Computed values

Compound	Space group	Case	Functional	Remark	Formation energy per atom [eV/atom]
tetragonal Fe4PdPtB4	P4/m	-	DFT-PBEsol	-	-0.20
monoclinic SnGeSTe	Pm	ultrathin sheet, number of layers: 1	SCAN+rVV10	doubtful: it includes the strain energy of another functional's geometry	-0.14
orthorhombic AuAg4In	Cmmm	-	DFT (LDA)	doubtful: it includes the strain energy of another functional's geometry	-0.06
monoclinic Ge5Se6	C2/m	-	DFT-r2SCAN	-	-0.15
orthorhombic Ti5Ni6Al	Immm	-	OFR2	doubtful: it includes the strain energy of another functional's geometry	-0.43
monoclinic Cs3RbTeSSe4	Cm	-	DFT-PBEsol	-	-0.82
orthorhombic ZrSSe	Pnma	-	DFT-PBEsol	-	-1.44
monoclinic PdTeO3	C2/m	-	rVV10	-	-0.85
monoclinic Pt2AgB	P2_1/m	-	DFT-PBEsol	doubtful: it relaxed to a cell whose proportions differ from the given one's by over 8%	-0.20
monoclinic LaY2Ga3N6	C2	-	vdW-DF	doubtful: it includes the strain energy of another functional's geometry	-1.09
rhombohedral Pt2CuZn	R-3m	-	r2SCAN+SOC	doubtful: it includes the strain energy of another functional's geometry	-0.29
orthorhombic Cu2NiIn	Cmcm	-	SevenNet-l3i5 (machine-learned potential)	-	-0.05
orthorhombic Ca6IrAg5	Cmmm	-	MACE-MPA-0 (machine-learned potential)	-	-0.33
SnWMoS6	Cm	-	DFT (LDA)	doubtful: it includes the strain energy of another functional's geometry	-0.65
cubic ScAgCuIn	F-43m	-	AM05	doubtful: it includes the strain energy of another functional's geometry	-0.31
monoclinic Al2Ga3N3As2	C2	-	DFT-PBEsol	-	-0.48